Computed values

Ag₂NiSn (No. 216)
functional: optB88-vdW
density of electronic states g(E) within roughly 0.2 eV on either side of the Fermi level: 0.422 states/eV per atom
average Fermi velocity: 7.859 10⁵ m/s